Formula	Space group	System	Functional	Electron effective mass m* [m_0]
Bi2WO6	C2/m	-	r2SCAN+rVV10	2.09
Sr₃Sc₂O₆	I4/mmm, #139	-	r2SCAN+rVV10, without spin-orbit coupling, over all directions	1.32
SrBiO₂Cl	Cmcm, #63	-	r2SCAN+rVV10	0.70
HgGa₂S₂	R3̄m, #166	-	r2SCAN, over all directions	0.30
Ag₂BeSiTe₄	I4̄, #82	carriers: electrons	HSE06 with spin-orbit coupling where it matters, over all directions	0.35
MgO	Pm-3m	-	HSE06 with spin-orbit coupling where it matters, over all directions	0.31
CdTi(BO₃)₂	R3̄, #148	-	HSE06 with spin-orbit coupling where it matters, over all directions	3.04
KAlO2	Fd-3m	-	r2SCAN+rVV10	0.45
monoclinic TbO(OH)	-	-	r²SCAN	0.47
Lu₂HgO₄	C2/m, #12	-	r2SCAN, without spin-orbit coupling, over all directions	1.16
NaScP₂S₆	P3̄1c, #163	-	r2SCAN, without spin-orbit coupling, over all directions	3.16
ordered Mg₀.₅Cd₀.₅O	R3̄m, #166	-	HSE06 with spin-orbit coupling where it matters, over all directions	0.27